First-principles data

At the DFT-HSE06 level, selenium on the molybdenum site (Se_Mo) in Mo2Se3S (P3m1) (1b site (1/3, 2/3, 0.49)) (remark: further charges may be stable) shows a charge-state transition level (0/−1) referenced to the VBM of 0.79 eV and a charge-state transition level (0/−1) under the CBM of 0.43 eV. According to DFT-HSE06, B_i migration in zinc-blende gallium phosphide (1- charge state) has a migration energy for three-dimensional diffusion of 0.91 eV. According to DFT-r2SCAN, the Sr4Fe3RuO12 (001) surface (P4/mmm) (terminated by Fe2O4 over Sr2O2) has an E_vac − EF of 5.98 eV. According to DFT-HSE06, a hydrogen interstitial (H_i) in anti-Ruddlesden-Popper Ca4Sb2O (I4/mmm) has a charge-state transition level (+1/−1) referenced to the VBM of 0.63 eV and a charge-state transition level (+1/−1) under the CBM of 0.91 eV. At the DFT-r2SCAN level, AgCd2AtO6 (R3) shows a nearest-neighbour At–O distance of 2.06 Å, a nearest-neighbour Cd–O distance of 2.22 Å and a nearest-neighbour Ag–O distance of 2.28 Å. According to r2SCAN with HSE06 band edges, beryllium on the zinc site (Be_Zn) in ZnBeGe2N4 (I-4) (Δμ from equilibrium with the host's decomposition products) (remark: Its formation energy is below zero at every Fermi level, so either the crystal takes up this defect in bulk, or a competing phase that would limit it isn't listed) has a defect formation energy of the 0 charge state for EF at the valence band edge of -0.11 eV. According to DFT-r2SCAN, a random solid solution of NbV0.5P0.5O5 (Pnma) has a formation energy of -2.70 eV atom⁻¹. At the DFT-r2SCAN level, the BaCr(PO4)2 (100) surface (C2/m) (terminated by O over O, from the bulk band edges) shows an ionisation energy of 7.23 eV.